Compound, Space group, System, Functional, Remark, Calculated band gap [eV]
FeIr7, Fm-3m, at 20 GPa, HSE06, not the ground state, 0.0